CuPt-ordered In₂SbAs (112̄0), 4.4 Å film | HSE | electron affinity 3.37 eV
GeSiN₂O (010) (space group Cc), 5.6 Å film | HSE06@PBE | electron affinity 3.82 eV
InGa₂SbAs₂ (112̄0) (space group P3m1), 6.4 Å film | HSE | electron affinity 4.34 eV
GaAlSbBi (112̄0) (space group R3m), 4.5 Å film | GGA-PBE | electron affinity 3.74 eV
GaAlN₂ (112̄0) (space group P3m1), 6.3 Å film | PBE+D3(BJ) | electron affinity 3.56 eV
molybdomenite (PbSeO₃), ultrathin sheet, 1 layer | HSE06@PBE | electron affinity 2.08 eV
WSSe, ultrathin sheet | GGA-PBEsol (remark: doubtful) | electron affinity 3.97 eV
Mg₃ZnO₄ (010) (space group C2/m), 7.5 Å film | RPBE | electron affinity 3.00 eV